compound  symmetry  system  method  work function Φ [eV]
(100)-oriented OsMn surface  Pmma  -  r²SCAN  4.71
Ru3Si  P4/mmm  (110) surface  r²SCAN  4.93